Computed values

crystal  system  theory  remark  result
free-standing (001) slab of monoclinic (P21/c) Hf0.5Zr0.5O2 with 6 cation layers  Hf and Zr alternating plane by plane, 2 surface O swapped for 2 F apiece on each side of a cell of area 27 Å²  one-shot HSE06 on r²SCAN+rVV10 orbitals and geometries  not checked against measurements; the k-mesh can miss a band edge  ionisation energy (mean of both faces) 10.26 eV; electron affinity (mean of both faces) 4.63 eV; calculated band gap (counting any surface states) 5.6 eV
freestanding HfO2 membrane with (011) faces and 3 cation layers, derived from the polar oIII polymorph (Pca2_1)  polar along c, both faces bare and identified by their as-cleaved polarity  r²SCAN+rVV10  not checked against measurements; the film left that phase as it relaxed, and what it became depends on the search; the k-mesh can miss a band edge  ionisation energy (polarization's positive face) 6.21 eV; ionisation energy (polarization's negative face) 7.68 eV; electron affinity (polarization's positive face) 1.82 eV; electron affinity (polarization's negative face) 3.29 eV; calculated band gap (counting any surface states) 4.4 eV
a free-standing (111) film of 3 cation layers cut from monoclinic (P21/c) ZrO2  with 4 H2O taken up on each face per 49 Å² cell  HSE06 on r²SCAN+rVV10 geometries  not checked against measurements; sensitive to the arrangement of H; the k-mesh can miss a band edge  ionisation energy (mean of both faces) 7.13 eV; electron affinity (mean of both faces) 1.50 eV; calculated band gap (counting any surface states) 5.6 eV